[transition-state theory on optB88-vdW//r²SCAN+rVV10] bare TiN(100), bis(ethylcyclopentadienyl)ruthenium adsorbed on a full inhibitor layer of 2,2,6,6-tetramethyl-3,5-heptanedione (enol) (bound by Hthd → C11H19O2* + ½ H2; 1.7 per nm²), 1.78 nm² cell, gas at 10 Pa (remark: not checked against measurements; its electronic state is in doubt; with estimated vibrations): log10(equilibrium coverage) of the molecularly adsorbed species at 250 °C, as a fraction of sites and with reactions neglected = -6.5
[transition-state theory on optB88-vdW//r²SCAN+rVV10] W-terminated WC(0001), bare, MoO2Cl2 adsorbed on a full inhibitor layer of (dimethylamino)trimethylsilane (bound by SiMe3(NMe2) → SiC4H12N* + CH3*; 1.1 per nm²), 0.88 nm² cell, gas at 10 Pa (remark: not checked against measurements; with estimated vibrations): log10(equilibrium coverage) of the molecularly adsorbed species at 400 °C, as a fraction of sites and with reactions neglected = 0.0
[transition-state theory on HSE06-D3(BJ)//r²SCAN+rVV10] a-SiO2 (4.1 OH/nm²), triisobutylaluminium adsorbed on a full inhibitor layer of (dimethylamino)trimethylsilane (bound by SiMe3(NMe2) + H* → SiC3H9* + C2H7N; 2.8 per nm²), 1.45 nm² cell, gas at 10 Pa (remark: not checked against measurements; one patch of a glass that a learned potential made; the slab has a lower form; with estimated vibrations): log10(equilibrium coverage) of the molecularly adsorbed species at 250 °C, as a fraction of sites and with reactions neglected = -8.5
[transition-state theory on r²SCAN+rVV10] non-crystalline Si3N4 with 4.3 surface NH2 and 4.3 surface NH per square nanometer, Mo(C6H6)2 adsorbed on a full inhibitor layer of acetylacetone (enol) (bound by Hacac + NH2* → C5H7O2* + NH3; 3.4 per nm²), less one molecule per cell,, 1.16 nm² cell, gas at 10 Pa (remark: not checked against measurements; a structure isn't fully relaxed; one patch of a glass that a learned potential made; the slab has a lower form; with estimated vibrations): log10(equilibrium coverage) of the molecularly adsorbed species at 250 °C, as a fraction of sites and with reactions neglected = -6.7
[transition-state theory on r²SCAN+rVV10] bare Ru(0001), tetrakis(dimethylamido)hafnium adsorbed on a full inhibitor layer of 1-hexene (bound by BuCHCH2 → C6H11* + ½ H2; 4.4 per nm²), less one molecule per cell,, 1.57 nm² cell, gas at 10 Pa (remark: not checked against measurements; with estimated vibrations): log10(equilibrium coverage) of the molecularly adsorbed species at 250 °C, as a fraction of sites and with reactions neglected = -5.9
[transition-state theory on rev-vdW-DF2//r²SCAN+rVV10] hydroxylated wurtzite ZnO(0001) (5.6 bridging OH/nm²), MoO2Cl2 adsorbed on a full inhibitor layer of (dimethylamino)trimethylsilane (bound by SiMe3(NMe2) + H* → SiC3H9* + C2H7N; 2.8 per nm²), 1.44 nm² cell, gas at 10 Pa (remark: not checked against measurements; the polar slab has an unscreened field; with estimated vibrations): log10(equilibrium coverage) of the molecularly adsorbed species at 400 °C, as a fraction of sites and with reactions neglected = -11.5
[transition-state theory on r²SCAN+rVV10] Si0.5Ge0.5(100) terminated with OH on the Si atom and H on the Ge atom of every dimer, on alternate sides of the row, HfCl4 adsorbed on a full inhibitor layer of (dimethylamino)trimethylsilane (bound by SiMe3(NMe2) + H* → SiC3H9* + C2H7N; 3.3 per nm²), less one molecule per cell,, 1.22 nm² cell, gas at 10 Pa (remark: not checked against measurements; one random arrangement of the alloy; with estimated vibrations): log10(equilibrium coverage) of the molecularly adsorbed species at 250 °C, as a fraction of sites and with reactions neglected = -3.2
[transition-state theory on rev-vdW-DF2//r²SCAN+rVV10] bare TiC(100) slab, tetrakis(dimethylamido)hafnium adsorbed, 1.21 nm² cell, gas at 10 Pa (remark: not checked against measurements): log10(equilibrium coverage) of the molecularly adsorbed species at 250 °C, as a fraction of sites and with reactions neglected = 0.0